[DFT-LDA] cubic Laves phase Co2Ta (remark: doubtful: it includes the strain energy of another functional's geometry): E_f = -0.25 eV atom⁻¹
[PET-MAD-S 1.6 (machine-learned potential)] CuHfW (P4/nmm): volume per atom = 16.2 Å³ per atom